First-principles data

Within r²SCAN on r²SCAN+rVV10 geometries, an F atom (bonded to 2 Zn of the surface) of reacted ClF3 (split into ClF2 (on In and O) and F (on Zn)) on bare amorphous InGaZnO4 (coverage 0.86 per nm²) (remark: one small patch, and a learned potential made the glass; other products may be lower) is found to have a Bader charge of F (ground state) of -0.76 e, a Bader charge of F (with the core hole, counting its charge) of -0.01 e and an adsorbate's gain of Bader electrons with the core hole (which overstates the charge transfer) of 0.24.

Within transition-state theory on rev-vdW-DF2 on r²SCAN+rVV10 geometries, one Xe atom in low-density amorphous form of SiO2 (remark: not checked against measurements; the glass is a bond-switching model; may hold only below about 10^4 Pa; uncertain by an order of magnitude or more; a real film may be far more permeable; in some cells the top is approximate, as no saddle converged) is found to have a log10 of the permeability in mol/(m s Pa) (dilute gas, 25 °C, median over 5 cells) of -22.9.